DFT results

Within DFT (PBEsol), C2 Mo1 Si1 in #160 (remark: without LO-TO splitting) is found to have a highest zone-center phonon frequency of 778 cm⁻¹.
In3 Mg1 in #123 (Cmmm symmetry prior to relaxation) was studied in DFT (PBE), where its density equals 5.968 g/cm³, its mean distance to the nearest neighbour equals 3.231 Å, its lattice constant a equals 3.357 Å, its lattice constant c equals 9.107 Å and its shortest distance from In to another atom equals 3.189 Å.
Mg2Sn2S3Se in Pm was studied in MACE-MPA-0 (machine-learned potential), where its shear modulus (Hill average) equals 28.13 GPa and its Young's modulus (Hill average) equals 72.62 GPa.
As measured, SnO (P4/nmm) has a bulk modulus of 35 GPa. SnO (tin(II) oxide) in #31 was studied in rVV10, where its bulk modulus equals 20 GPa.
V6O13 (hexavanadium tridecaoxide) in #12 ((001) plane strained biaxially by -1.5%) was studied in DFT (PBE), where its longest distance from O to its first shell of neighbours equals 2.071 Å and its strain normal to the (001) plane equals 1.854 %.
Hf1 O6 Pb2 Sn1 in #107 was studied in DFT (PBEsol), where its density equals 9.646 g/cm³, its mean distance to the nearest neighbour equals 2.137 Å, its lattice constant a equals 5.799 Å, its lattice constant c equals 8.268 Å and its mean distance from the Sn site to its 6 nearest neighbours equals 2.054 Å.
Within r2SCAN meta-GGA, Cs1 Cu1 F6 V1 in #15 is found to have a largest spin moment on one atom of 1.780 μB.
Nb1 O6 Sc1 Sr2 in #123 was studied in SevenNet-l3i5 (machine-learned potential), where its bulk modulus equals 146 GPa.
Ag2SnWS6 in R3 was studied in DFT (PBE), where its volume equals 21.2 Å³ per atom.
Within DFT (PBEsol), paraelectric lithium metaniobate in #167 (under uniaxial strain of +3% in the [1-100] direction, other dimensions fixed) is found to have a mean distance to the nearest neighbour of 1.990 Å, a shortest distance from Nb to its first shell of neighbours of 1.978 Å and a longest distance from Nb to its first shell of neighbours of 2.001 Å.
C1 N2 Ta3 in #44 (ordering with Imm2 symmetry, 50% of pairs unlike) was studied in DFT (PBEsol), where its density of states within about 0.4 eV of the Fermi level equals 0.394 states/eV per atom.
Within DFT-LDA, Co1 Fe2 Ni1 in #123 is found to have a net magnetic moment of 1.94 μB per atom.